Simulation summary

Y2O2Te [I4/mmm, no. 139], (110)-plane biaxial strain: -0.8% | BLYP | calculated lowest direct band-gap energy E_dir 2.421 eV
NiAs-type BaO [P6_3/mmc, no. 194], starting from the P63/mmc structure | DFT (PBEsol) | calculated lowest direct band-gap energy E_dir 2.445 eV; vs measured: BaO (NaCl type, Fm-3m): smallest direct gap = 3.98 eV (single crystal, 2 K, direct gap at X point)
Al5InP4As2 [P3m1, no. 156], lattice fixed to that of InAl5P4Sb2 | HSE12s | calculated lowest direct band-gap energy E_dir 1.616 eV
marcasite-type FeSe2 [Pnnm, no. 58] | DFT (PBEsol) | calculated lowest direct band-gap energy E_dir 0.898 eV
Cd2SrO3 [Immm, no. 71] | TASK | calculated lowest direct band-gap energy E_dir 1.795 eV
SiGe9 [R3m] | DFT (PBEsol) (remark: doubtful: the gap is so narrow that the bands may be crossed or inverted) | calculated lowest direct band-gap energy E_dir 0.131 eV
Ge4SSeTe2 [R3m, no. 160], pressure: 3 GPa | HSE06 hybrid DFT | calculated lowest direct band-gap energy E_dir 0.724 eV
CsRbZn2Sb2 [P-3m1], on the lattice of CsRbZn2As2 | TASK | calculated lowest direct band-gap energy E_dir 2.119 eV